{"compound": "Ba₂CoCuO₆", "space_group": "P-3m1, trigonal", "system": "uniaxial strain ε = -3% along [0001]", "method": "CHGNet 0.3.0 (machine-learned potential)", "volume [Å³ per atom]": 14}